{"compound": "beta-TeI", "space_group": "C2/m", "system": "atomically thin sheet, thickness of 2 layers", "method": "HISS", "average electron effective mass [m_e]": 0.35}
{"compound": "InSnSb", "space_group": "F-43m", "method": "PET-OMat-S (machine-learned potential)", "V/N [A^3/atom]": 33.7}